Th2N2Se (P-3m1, #164) by r2SCAN meta-GGA → density-of-states mass of conduction electrons 0.60 m0, N_C (300 K) 1.2e+19 per cm³, gap to the next-higher conduction band 1.65 eV, hole effective mass m_h* 1.0 m0, density-of-states mass m_d* for holes 2.8 m0, 300 K effective density of valence-band states N_V 1.2e+20 per cm³
KMnPuBr6 (P-31c, #163) by r2SCAN+U+rVV10 → density-of-states mass of conduction electrons 20 m0, N_C (300 K) 2.2e+21 per cm³, energy of the next same-spin conduction band above the lowest conduction band 0.08 eV, density-of-states mass m_d* for holes 23 m0, 300 K effective density of valence-band states N_V 2.9e+21 per cm³, separation of the two highest valence bands in the VBM spin channel 0.06 eV
MnAl2H5 (I4mm, #107) by r2SCAN meta-GGA → density-of-states mass of conduction electrons 4.2 m0, N_C (300 K) 2.2e+20 per cm³, gap to the next-higher conduction band 0.97 eV, hole effective mass m_h* 0.82 m0, density-of-states mass m_d* for holes 0.97 m0, 300 K effective density of valence-band states N_V 2.4e+19 per cm³
RbAgYBr6 (C2, #5) by r2SCAN+rVV10 → density-of-states mass of conduction electrons 13 m0, N_C (300 K) 1.2e+21 per cm³, energy of the next same-spin conduction band above the lowest conduction band 3.65 eV, hole effective mass m_h* 7.2 m0, density-of-states mass m_d* for holes 6.1 m0, 300 K effective density of valence-band states N_V 3.8e+20 per cm³
Ca11Si9As16 (P1, #1) by r2SCAN meta-GGA → density-of-states mass of conduction electrons 1.4 m0, N_C (300 K) 4.2e+19 per cm³, gap to the next-higher conduction band 0.02 eV, hole effective mass m_h* 3.6 m0, density-of-states mass m_d* for holes 4.7 m0, 300 K effective density of valence-band states N_V 2.6e+20 per cm³
RbErZnTe3 (Cmcm, #63) by r2SCAN+rVV10 → density-of-states mass of conduction electrons 0.86 m0, N_C (300 K) 2e+19 per cm³, gap to the next-higher conduction band 0.29 eV, hole effective mass m_h* 0.43 m0, density-of-states mass m_d* for holes 0.70 m0, 300 K effective density of valence-band states N_V 1.5e+19 per cm³
CaHf15O31 (P1) by r2SCAN meta-GGA → density-of-states mass of conduction electrons 3.3 m0, N_C (300 K) 1.5e+20 per cm³, gap to the next-higher conduction band 0.87 eV, hole effective mass m_h* 3.2 m0, density-of-states mass m_d* for holes 3.5 m0, 300 K effective density of valence-band states N_V 1.6e+20 per cm³
ordered SrI0.5Br1.5 (R-3m, #166) by r2SCAN+rVV10 → density-of-states mass of conduction electrons 0.53 m0, N_C (300 K) 9.6e+18 per cm³, gap to the next-higher conduction band 0.16 eV, hole effective mass m_h* 1.2 m0, density-of-states mass m_d* for holes 1.2 m0, 300 K effective density of valence-band states N_V 3.3e+19 per cm³
GdSb2O4I (P4/mmm, #123) by r2SCAN meta-GGA → density-of-states mass of conduction electrons 0.23 m0, N_C (300 K) 2.8e+18 per cm³, energy of the next same-spin conduction band above the lowest conduction band 1.59 eV, hole effective mass m_h* 0.70 m0, density-of-states mass m_d* for holes 3.0 m0, 300 K effective density of valence-band states N_V 1.3e+20 per cm³
Ta2O2(SO4)3 (Pna21, #33) by r2SCAN meta-GGA → density-of-states mass of conduction electrons 15 m0, N_C (300 K) 1.5e+21 per cm³, gap to the next-higher conduction band 0.00 eV, hole effective mass m_h* 33 m0, density-of-states mass m_d* for holes 18 m0, 300 K effective density of valence-band states N_V 2e+21 per cm³
K2CeDySe4 (P2/m, #10) by r2SCAN+rVV10 → density-of-states mass of conduction electrons 1.1 m0, N_C (300 K) 2.8e+19 per cm³, energy of the next same-spin conduction band above the lowest conduction band 0.00 eV, ΔE from CBM to opposite-spin CBM 0.08 eV, density-of-states mass m_d* for holes 16 m0, 300 K effective density of valence-band states N_V 1.5e+21 per cm³
Fr3NpF7 (Cm, #8) by r2SCAN meta-GGA → density-of-states mass of conduction electrons 37 m0, N_C (300 K) 5.6e+21 per cm³, energy of the next same-spin conduction band above the lowest conduction band 0.00 eV, density-of-states mass m_d* for holes 41 m0, 300 K effective density of valence-band states N_V 6.7e+21 per cm³, separation of the two highest valence bands in the VBM spin channel 0.00 eV
Sm2Te3 (Pnma, #62) by r2SCAN+rVV10 → density-of-states mass of conduction electrons 0.38 m0, N_C (300 K) 5.8e+18 per cm³, gap to the next-higher conduction band 0.65 eV, hole effective mass m_h* 0.59 m0, density-of-states mass m_d* for holes 0.71 m0, 300 K effective density of valence-band states N_V 1.5e+19 per cm³
SbXeF7 (P21/c, #14) by r2SCAN+rVV10 → density-of-states mass of conduction electrons 2.4 m0, N_C (300 K) 9.6e+19 per cm³, gap to the next-higher conduction band 0.07 eV, hole effective mass m_h* 26 m0, density-of-states mass m_d* for holes 20 m0, 300 K effective density of valence-band states N_V 2.3e+21 per cm³
C8H16BrCoN4O5 (P21/m, #11) by r2SCAN+rVV10 → density-of-states mass of conduction electrons 11 m0, N_C (300 K) 9.4e+20 per cm³, gap to the next-higher conduction band 0.00 eV, hole effective mass m_h* 3.2 m0, density-of-states mass m_d* for holes 4.2 m0, 300 K effective density of valence-band states N_V 2.1e+20 per cm³
RaGdFe2O5 (P4/mmm, #123) by r2SCAN+U → density-of-states mass of conduction electrons 7.8 m0, N_C (300 K) 5.5e+20 per cm³, energy of the next same-spin conduction band above the lowest conduction band 0.57 eV, hole effective mass m_h* 1.6 m0, density-of-states mass m_d* for holes 5.6 m0, 300 K effective density of valence-band states N_V 3.3e+20 per cm³